Cs$_4$Au$_2$PAs (space group Amm2) by DFT (PBEsol) → speed of sound (shear waves, polycrystal) 1.000 km/s, θ$_D$ from elastic constants 102.9 K